Calculated properties

SevenNet-l3i5 (machine-learned potential) run on AlB2-type ScB2, +2% [11-20] uniaxial strain, lateral dimensions fixed (remark: without LO-TO splitting) finished: highest zone-center phonon = 579 cm⁻¹